| Compound | System | Theory | Result |
|---|---|---|---|
| aqueous [Zn(C2H6O7P2)(H2O)4] | octahedral, singlet, ligand bound by 2 phosphoryl O, protonated at alcohol O and phosphoryl O ×2; ligand, in any protonation state: 1-hydroxyethane-1,1-diphosphonate | ωB97M-V/SMD//B3LYP-D4 with no outer waters | IAO partial charge of Zn 1.56 e; intrinsic atomic orbital charge on the 1-hydroxyethane-1,1-diphosphonate ligand -1.70 e; mean IAO partial charge on the H₂O ligands 0.03 e; most positive H atomic charge (IAO) 0.435 e |
| [Zn(C₂H₇NO)(H₂O)₄]²⁺ complex in water | octahedral, singlet, ligand bound by 1 alcohol OH and 1 amine N, protonated at coordinated alcohol O; ligand, in any protonation state: ethanolamine | ωB97M-V/SMD//B3LYP-D4 with no outer waters | IAO partial charge of Zn 1.55 e; intrinsic atomic orbital charge on the ethanolamine ligand 0.18 e; mean IAO partial charge on the H₂O ligands 0.07 e; most positive H atomic charge (IAO) 0.436 e |
| [Zn(NH₃)₅]²⁺ complex in water | trigonal bipyramid, spin singlet | ωB97M-V/SMD//B3LYP-D4 with no outer waters | IAO partial charge of Zn 1.52 e; mean q_IAO per NH₃ ligand 0.10 e; most positive H atomic charge (IAO) 0.337 e |
| [Zn(C₂H₃O₂)(OH)(H₂O)₃](aq) | trigonal bipyramidal, singlet, ligand bound by 1 carboxyl O; ligand, in any protonation state: acetate | ωB97M-V/SMD//B3LYP-D4 with no outer waters | IAO partial charge of Zn 1.54 e; intrinsic atomic orbital charge on the acetate ligand -0.78 e; mean IAO partial charge on the H₂O ligands 0.02 e; OH ligand charge (IAO) -0.83 e; most positive H atomic charge (IAO) 0.428 e |
| aqueous species Zn(C₆H₄O₂)₂²⁻ | distorted tetrahedral, singlet, ligand bound by 4 phenolic O; ligand, in any protonation state: catecholate | ωB97M-V/SMD//B3LYP-D4 with no outer waters | IAO partial charge of Zn 1.53 e; mean intrinsic atomic orbital charge per catecholate ligand -1.77 e |